Simulation summary

KLiMnCl₆(112̄0) surface [No. 149], d_slab = 9.3 Å; PBEsol; magnetic moment: 0.33 μB per atom
AgAlTe2 [I-42d]; r2SCAN+D3(BJ)-ATM; calculated widest gap near the Fermi level: 1.710 eV; calculated gap between filled and empty levels: 1.710 eV; vs experiment: band gap = 2.27 eV (chalcopyrite, direct)